formula, symmetry, system, theory, remark, result
PtNiSb4, P2/m, "(110) surface, 12.6 Å film", MACE-MPA-0 (machine-learned potential), -, γ_surf 0.6 J/m2
MgMn₂O₄, Fddd, "Pt_Mn, 1/8 substitution", optB88-vdW+U, -, net μ_spin per cell 3.002 Bohr magnetons; maximum atom-resolved spin moment 3.796 Bohr magnetons
A15 Cr₃Si, -, "Co_Cr, 1/24 substitution", vdW-DF-C09, doubtful: it includes the strain energy of another functional's geometry, ΔE_sub 0.6 eV
Li2Cu2TiS4, I-42m, "(001) surface, 16.8 Å film", r2SCAN+rVV10, -, ionization potential (IP) 3.9 eV